Calculations on Sc2Se3 [R-3] with PBEsol (remark: doubtful) yield an average high-frequency dielectric constant of 10.34, a direction-averaged lattice contribution to the thermal conductivity at 300 K of 3.803 W/(m·K), an in-plane (⊥ c) lattice thermal conductivity at 300 K of 4.120 W/(m·K), a κ_L along the c axis at 300 K of 3.169 W/(m·K), an average κ_L at 300 K (isotopically pure) of 3.849 W/(m·K) and a directionally averaged long-wavelength refractive index of 3.215.
With PBEsol, we obtain for monoclinic Zn2Pb2SeSTe2 [Pm, #6] (remark: doubtful) an average high-frequency dielectric constant of 11.97 and a directionally averaged long-wavelength refractive index of 3.461.
Calculations on SrMgCdAs2O8 [R3] with AM05 yield an average high-frequency dielectric constant of 3.514, a directionally averaged long-wavelength refractive index of 1.875 and a refractive index difference n_e − n_o of -0.024.
Calculations on trigonal ZrCdSeO6 [P312, #149] with HLE16 yield an average high-frequency dielectric constant of 3.843 and a directionally averaged long-wavelength refractive index of 1.960.
With PBEsol, we obtain for monoclinic Cu2ThSr2S5 [C2/m, #12] (remark: doubtful) an average high-frequency dielectric constant of 7.421 and a directionally averaged long-wavelength refractive index of 2.724.
Calculations on monoclinic Cu2BaSiSe2Te2 [C2, #5] with PBEsol (remark: doubtful) yield an average high-frequency dielectric constant of 9.636 and a directionally averaged long-wavelength refractive index of 3.104.
With r2SCAN, we obtain for triclinic InLu3O4F4 [P1, #1] an average high-frequency dielectric constant of 3.219 and a directionally averaged long-wavelength refractive index of 1.794.
With PBEsol, we obtain for orthorhombic MgK2BrClI2 [Immm, #71] an average high-frequency dielectric constant of 3.259 and a directionally averaged long-wavelength refractive index of 1.805.
With r2SCAN, we obtain for triclinic Pd2RbCs3TeSe3 [P1, #1] (remark: doubtful: the k-mesh, or the interpolation on it, may be too coarse) an average high-frequency dielectric constant of 5.970.
Calculations on tetragonal ZnLi2Cl4 [P-42m, #111] with PBEsol yield an average high-frequency dielectric constant of 2.737, a directionally averaged long-wavelength refractive index of 1.654 and a refractive index difference n_e − n_o of 0.012.
With r2SCAN, we obtain for orthorhombic BeRbBr2Cl [Cmc2_1, #36] an average high-frequency dielectric constant of 2.622 and a directionally averaged long-wavelength refractive index of 1.619.
Calculations on orthorhombic Sr2SiO4 [Fddd, #70] with PBEsol yield an average high-frequency dielectric constant of 3.131 and a directionally averaged long-wavelength refractive index of 1.769. In the lab, Sr2SiO4 (phase not stated) shows a refractive index of 1.722 (at 656.3 nm, least principal value).